DFT results

Calculations on a neutral aluminum-site vacancy (V_Al) in In₂AlGaO₆ (R3) (40-atom cell) with PBEsol yield a mean radial displacement of the defect's first coordination shell (positive outward) of 0.194 Å and a maximum displacement of a host atom from its unrelaxed position of 0.233 Å.

With PBE, we obtain for a neutral oxygen-site vacancy (V_O) in wurtzite ZnO (P6₃mc) (36-atom cell) a mean radial displacement of the defect's first coordination shell (positive outward) of -0.185 Å and a maximum displacement of a host atom from its unrelaxed position of 0.222 Å.

Calculations on a neutral silicon-site vacancy (V_Si) (site 2 of 2) in GeSi₃O₈ (Cmmm) (24-atom cell) with PBEsol yield a mean radial displacement of the defect's first coordination shell (positive outward) of 0.100 Å and a maximum displacement of a host atom from its unrelaxed position of 0.120 Å.

With PBEsol, we obtain for a neutral magnesium-site vacancy (V_Mg) in MgHgS₂ (R3m) (28-atom cell) a mean radial displacement of the defect's first coordination shell (positive outward) of -0.086 Å and a maximum displacement of a host atom from its unrelaxed position of 0.216 Å.